Calculated properties

Formula; Space group; Functional; Result
(001)-oriented Na2Ru3Rh3P5 surface; No. 119; r2SCAN+rVV10; surface energy γ 0.6 J m-2
TlNO2; Amm2; r2SCAN+rVV10; computed band gap 1.1 eV